Calculated properties

When trigonal CaMg₂Sb₂ in P3̄m1, trigonal is calculated with r²SCAN+rVV10, the lattice thermal conductivity along the least conductive direction at 300 K (BTE, r2SCAN) is 5.51 W/(m·K), the average relative linewidth ⟨Γ/ω⟩ at 300 K from the r2SCAN phonon Boltzmann equation is 1.3 %, the κL anisotropy (max/min) at 300 K from the r²SCAN phonon BTE is 1.10, the thermal-conductivity-weighted median phonon mean free path at 300 K from r2SCAN BTE calculations is 50.3 nm, the isotope-pure κph at T = 300 K, averaged over directions (BTE, r2SCAN) is 5.96 W/(m·K) and the κL along the highest-κ direction at 300 K (r2SCAN, BTE) is 6.08 W/(m·K). We ran r²SCAN+rVV10 on orthorhombic YbBr₂ in Pbcn, orthorhombic and found that its lattice thermal conductivity along the least conductive direction at 300 K (BTE, r2SCAN) is 0.75 W/(m·K), its relative coherence contribution to the lattice thermal conductivity at 300 K (dispersion-corrected r2SCAN) is 15 %, its mean relative phonon linewidth at 300 K (dispersion-corrected r2SCAN) is 3.9 %, its κL anisotropy (max/min) at 300 K from the r²SCAN phonon BTE is 1.18, its thermal-conductivity-weighted median phonon mean free path at 300 K from r2SCAN BTE calculations is 15.4 nm and its isotope-pure κph at T = 300 K, averaged over directions (BTE, r2SCAN) is 0.82 W/(m·K).